Simulation summary

When orthorhombic KCuS [Pnma, orthorhombic] is calculated with r2SCAN meta-GGA, the formation energy is -0.87 eV/atom. We ran r2SCAN meta-GGA on rhombohedral Tb₂Al₃C₃H₂ [R3m, rhombohedral] and found that its formation energy is -0.49 eV/atom. We ran PBE0 on monoclinic NaBH₃ [C2/m, monoclinic] and found that its formation energy is -0.33 eV/atom. We ran r2SCAN meta-GGA on orthorhombic AcPdP [Immm, orthorhombic] and found that its formation energy is -1.21 eV/atom. We ran r2SCAN meta-GGA on cubic VGa₄ [Im3̄m, cubic] and found that its formation energy is -0.10 eV/atom. We ran r2SCAN+rVV10 on monoclinic Cd₂(PO₄)(OH) [P2₁/m, monoclinic] and found that its formation energy is -1.81 eV/atom. We ran r2SCAN meta-GGA on orthorhombic Dy₂ZrS₅ [Pnma, orthorhombic] and found that its formation energy is -2.19 eV/atom. When orthorhombic GdNiGa₄ [Cmcm, orthorhombic] is calculated with r2SCAN meta-GGA, the formation energy is -0.56 eV/atom. When orthorhombic zirconium disilicide (ZrSi₂) [Cmcm, orthorhombic] is calculated with r2SCAN meta-GGA, the formation energy is -0.66 eV/atom. Experiment gives it a formation enthalpy of -0.551 eV/atom (orthorhombic). We ran r2SCAN meta-GGA on PdGe2Te4 [R-3m] and found that its formation energy is -0.17 eV/atom. We ran r2SCAN meta-GGA on hexagonal LaNiCu₄ [P6̄m2, hexagonal] and found that its formation energy is -0.17 eV/atom. Experiment gives LaNiCu4 (P6/mmm) a formation enthalpy of -93.3 kJ/mol (298 K). We ran HSE06 hybrid DFT on orthorhombic Be₄Te₃Se [Pmn2₁, orthorhombic] and found that its formation energy is -0.59 eV/atom. We ran r2SCAN+rVV10 on trigonal ThCu₂As₂ [P3̄m1, trigonal] and found that its formation energy is -0.74 eV/atom. We ran DFT (PBEsol) on orthorhombic KBi₂CuS₄ [Cmc2₁, orthorhombic] and found that its formation energy is -0.58 eV/atom. When orthorhombic SrPdSb [Pnma, orthorhombic] is calculated with r2SCAN+rVV10, the formation energy is -0.99 eV/atom. When orthorhombic MgRhSb [Pnma, orthorhombic] is calculated with r2SCAN meta-GGA, the formation energy is -0.52 eV/atom. We ran r2SCAN meta-GGA on cubic Laves phase PrMg₂ and found that its formation energy is -0.14 eV/atom. We ran r2SCAN meta-GGA on pašavaite (Pd₃Pb₂Te₂) and found that its formation energy is -0.41 eV/atom. We ran r2SCAN meta-GGA on rhombohedral LiAc₄AsTe₄ [R3̄m, rhombohedral] and found that its formation energy is -1.73 eV/atom. When orthorhombic perovskite calcium hafnium sulfide is calculated with r2SCAN meta-GGA, the formation energy is -2.04 eV/atom. When orthorhombic NbFeP [Pnma, orthorhombic] is calculated with r2SCAN meta-GGA, the formation energy is -0.79 eV/atom. We ran r2SCAN meta-GGA on Zn4B6O13 [I-43m] and found that its formation energy is -2.29 eV/atom. When trigonal TiTeS [P3m1, trigonal] is calculated with r2SCAN+D4, the formation energy is -1.19 eV/atom. We ran r2SCAN meta-GGA on Na2MgAlF7 [Imma] and found that its formation energy is -3.58 eV/atom.